With r²SCAN+rVV10, we obtain for GaSeF (Pnnm) a shear modulus μ of 22.5 GPa, a tensile modulus of 55.6 GPa, a Poisson's ratio σ of 0.24, a crystal density of 4.85 g/cc, a bulk modulus of 32.5 GPa and a Ranganathan–Ostoja-Starzewski anisotropy index of 0.98.

Calculations on Sn3P4 (R-3m) with r²SCAN+rVV10 yield a Drude plasma energy ħΩ_p of 2.50 eV, a root-mean-square Fermi velocity of 5.13 ×10⁵ m/s, a ρλ of 42.8 ×10⁻¹⁶ Ω m², a minimum unscreened plasma frequency of 2.44 eV, a largest principal plasma frequency of 2.60 eV and a resistivity–mean free path product along the best axis of 38.6 ×10⁻¹⁶ Ω m².

Calculations on Fr3UF7 (Cm) with r²SCAN+U shifted to the HSE06 gap yield a long-wavelength refractive index of 1.52, an ε_inf of 2.32, a n at 589 nm of 1.53, a long-wavelength birefringence of 0.011, a birefringence at 589 nm of 0.012 and an Abbe coefficient of 74.

Calculations on CrN2Se2 (C2/m) with r²SCAN+rVV10 yield a Vzz at the Cr nucleus of -4.43 ×10²¹ V/m², a chromium electric field gradient (EFG) asymmetry parameter of 0.17, an absolute value of the nuclear quadrupole coupling constant of chromium of 16.1 MHz, a maximum chromium nuclear quadrupole resonance (NQR) frequency of 8.07 MHz, a Vzz at the N nucleus of -11.5 ×10²¹ V/m² and a nitrogen electric field gradient (EFG) asymmetry parameter of 0.01.

Calculations on CaBO2(OH) (P2_1) with DFT-r2SCAN yield an energy offset between the first and second valence bands of 0.46 eV.

With DFT-r2SCAN, we obtain for Ba9In3N2 (P6_3/mmc) a mean atomic volume of 38.9 Å³ per atom.

With r²SCAN+SOC, we obtain for NiCo3Se4 (P-43m) a Co orbital magnetic moment (spin quantization axis along c) of 0.090 μ_B and an orbital moment per Co atom (M ∥ a) of 0.093 μ_B.

With DFT-r2SCAN, we obtain for HfNbMoZn (P4mm) a mean atomic volume of 17.2 Å³ per atom.

With DFT-r2SCAN, we obtain for Sc3GaO (Cmcm) a mean Bader atomic volume of scandium of 13.2 Å^3, a mean Bader atomic volume of gallium of 31.0 Å^3 and a mean Bader atomic volume of oxygen of 12.6 Å^3.

With r²SCAN+rVV10, we obtain for C12H36AlCl3O6S6 (R-3) an energy above hull (E_hull) of 134 meV atom⁻¹, a cohesive energy (E_coh) of 3.87 eV atom⁻¹ and a crystal density of 1.53 g/cc.

Calculations on C24H40N2O12 (P-1) with r²SCAN+rVV10 yield an energy offset between the first and second valence bands of 0.35 eV.

Calculations on K3CaNi2F9 (P-3m1) with DFT-HSE06 yield a maximum magnitude of the atomic-sphere moment μ(Ni) of 1.75 μ_B.